{"formula": "BiNiF6", "sg": "R-3", "xc": "GGA-PBEsol", "remark": "doubtful", "near-E_F spin polarization [%]": 43.33}
{"formula": "(100)-oriented Zn2Au4Ce surface", "sg": "I4/mmm, #139", "case": "10.4 Å thick layer", "xc": "GGA-PBEsol", "near-E_F spin polarization [%]": 80.59, "largest single-site spin moment (m_max) [μ_B]": 0.854}
{"formula": "NiLaO3", "sg": "R-3c, #167", "case": "Fe replacing Ni (Fe_{Ni}), 1 out of 8", "xc": "r²SCAN", "near-E_F spin polarization [%]": 91.50, "total spin moment per cell [μ_B]": 12, "largest single-site spin moment (m_max) [μ_B]": 3.358}
{"formula": "α-titanium(III) oxide", "case": "Cr replacing Ti (Cr_{Ti}), 12.5% Cr-doped", "xc": "r²SCAN+rVV10", "near-E_F spin polarization [%]": -1.77, "total spin moment per cell [μ_B]": 2.033, "largest single-site spin moment (m_max) [μ_B]": 2.441}
{"formula": "Cu2Ni3Co2", "sg": "Cm, #8", "xc": "HSE", "remark": "doubtful: the run may have ended in a false, metastable or unconverged electronic or spin state", "near-E_F spin polarization [%]": -32.42}
{"formula": "Co3Si", "sg": "P63/mmc, #194", "case": "Ag replacing Si (Ag_{Si}), 1 out of 6", "xc": "GGA-PBEsol", "near-E_F spin polarization [%]": -50.77, "total spin moment per cell [μ_B]": 19.55, "largest single-site spin moment (m_max) [μ_B]": 1.193}
{"formula": "AlFe2Mn", "sg": "Fm-3m, #225", "case": "Zn replacing Mn (Zn_{Mn}), 1 out of 8", "xc": "r²SCAN", "remark": "not the ground state; doubtful: two programs disagree under PBEsol", "near-E_F spin polarization [%]": -49.90, "total spin moment per cell [μ_B]": 59.24}
{"formula": "NaRhF6", "sg": "Fm-3m", "case": "O substituting for F, 16.7% O", "xc": "LDA", "near-E_F spin polarization [%]": 35.34, "total spin moment per cell [μ_B]": 2.467, "largest single-site spin moment (m_max) [μ_B]": 1.093}
{"formula": "(110)-oriented GaNiRuMn surface", "sg": "F-43m, #216", "case": "4.1 Å thick layer", "xc": "GGA-PBEsol", "remark": "doubtful", "near-E_F spin polarization [%]": 44.78}
{"formula": "(110)-oriented Ni2PdFeMn2 surface", "sg": "P4mm, #99", "case": "3.9 Å thick layer", "xc": "r²SCAN+rVV10", "remark": "doubtful", "near-E_F spin polarization [%]": -41.83}
{"formula": "In2FeO4", "sg": "I41/amd, #141", "case": "neutral vacant Fe site (Va_{Fe}), supercell size: 28 atoms", "xc": "r²SCAN", "near-E_F spin polarization [%]": -98.46, "total spin moment per cell [μ_B]": 14, "largest single-site spin moment (m_max) [μ_B]": 3.882}
{"formula": "Co3Ta", "sg": "I4/mmm, #139", "case": "Pd replacing Co (Pd_{Co}) (site 3 of 3), 1 out of 24", "xc": "r²SCAN+rVV10", "near-E_F spin polarization [%]": -63.52, "largest single-site spin moment (m_max) [μ_B]": 1.269}